Calculated properties

Compound  Symmetry  Method  Heat of formation [eV/atom]  lab value
MgHg2Cd8TcS12  P1  HSEsol  -0.65  -
Li2VF6  P2/m  r2SCAN+rVV10  -3.20  -
tetragonal Be<sub>2</sub>BPN<sub>4</sub>  I-4  r²SCAN  -1.18  -
tetragonal Cd<sub>13</sub>PbLi<sub>2</sub>Se<sub>16</sub>  I-42m  r2SCAN+rVV10  -0.72  -
LiSi3As3  P63/m  r2SCAN+rVV10  -0.23  -
tetragonal Al<sub>10</sub>Ni<sub>16</sub>CsTe<sub>2</sub>  P4/mmm  GGA-PBEsol  -0.56  -
orthorhombic Pt<sub>31</sub>GeS<sub>32</sub>  Imm2  r2SCANh  -0.60  -
FeRuIrGe  P4/nmm  r²SCAN  -0.19  -
Ag2Te  Fd-3m  r2SCAN+rVV10  0.08  Ag2Te (orthorhombic): formation enthalpy = -36 kJ/mol, or -0.124 eV/atom (298 K)
Er5Os3Ag2  P4/mmm  r²SCAN  -0.38  -
triclinic W<sub>2</sub>MnNaO<sub>8</sub>  P-1  r²SCAN  -2.26  -
Cs3Rh2Se4  C2/c  r²SCAN  -0.85  -